Calculated properties

Task: estimate the PBEsol result for Mg4ZnSeTe4 (space group Cm, no. 8).
Answer: volume per atom 30.7 Å³ per atom

Q: What does HSE06 give for RbSbF4 (space group C2, no. 5) (at the lattice parameters of CsSbF4)?
A: The me* is 1.42 m_0.

Q: What does r²SCAN give for FeGe2 (space group I4/mcm, no. 140) ([110]–[001] shear strain: +1.5%) (remark: doubtful)?
A: The strain energy is 0.562 meV per atom and the shear stress τ is 0.789 GPa.

Q: What does r²SCAN give for Sc2NiCu2 (space group I4/mmm, no. 139)?
A: The volume per atom is 15.2 Å³ per atom.

Q: What does PBEsol give for Cs2SnCl2At2 (space group I4/mmm) (remark: without LO-TO splitting)?
A: The highest optical phonon frequency at Γ is 111 cm-1.

Q: What does r2SCAN+SOC give for La2InO2 (space group I4/mmm, no. 139) (-0.8% biaxial strain parallel to (001))?
A: The volume per atom is 24.3 Å³ per atom.

Q: What does GLLB-SC give for CsAlS2 (space group C2/c, no. 15) (-0.75% [010] uniaxial strain)?
A: The me* is 0.38 m_0.

Task: estimate the MACE-MPA-0 (machine-learned potential) result for Fe2Si (space group P-62m, no. 189) (under an applied pressure of 6 GPa) (remark: doubtful: it relaxed to a cell whose proportions differ from the given one's by over 8%).
Answer: volume per atom 10.9 Å³ per atom

Task: estimate the r2SCAN+rVV10 result for TaWCo3Cu (space group R3m, no. 160).
Answer: volume per atom 12.7 Å³ per atom

Q: What does PBEsol give for Ba3As2Sb (space group P-62m) (-1.2% biaxial strain in the (10-10) plane)?
A: The volume per atom is 36.9 Å³ per atom.

Q: What does r2SCAN+rVV10 give for RhSeBr (space group P3m1)?
A: The me* is 0.91 m_0.

Task: estimate the PBEsol result for RuAs4 (space group C222_1, no. 20).
Answer: lowest optical phonon frequency at Γ (imaginary shown as negative) 94.66 cm-1

Q: What does r²SCAN give for MnNi6Zn (space group P-6m2, no. 187) (-1.2% [1-100] uniaxial strain)?
A: The near-Fermi-level density of states (DOS, window half-width ≈ 0.2 eV) is 0.648 states/eV per atom, the spin polarization around the Fermi energy is -48.15 %, the max. atomic spin moment ms is 3.641 Bohr magnetons and the stress along the uniaxial loading direction (positive for tension) is -2.628 GPa.

Task: estimate the PBEsol result for FeSbO4 (space group I4_1md, no. 109) (+2.4% biaxial strain parallel to (001)) (remark: doubtful: the result may have an error that comes from the set-up or the analysis).
Answer: max. atomic spin moment ms 3.705 Bohr magnetons

Task: estimate the PBEsol result for Hf2GaAl3 (space group R-3m, no. 166) (remark: without LO-TO splitting).
Answer: highest optical phonon frequency at Γ 481 cm-1

Task: estimate the MACE-MPA-0 (machine-learned potential) result for MoCoNiSi6 (space group Imm2, no. 44).
Answer: lowest optical phonon frequency at Γ (imaginary shown as negative) 129.8 cm-1